- K2ZnGeO4 [#29]: DFT (r2SCAN) hole mass (along b) 31 m_e, hole mass (along c) 31 m_e, hole mass (along a) 49 m_e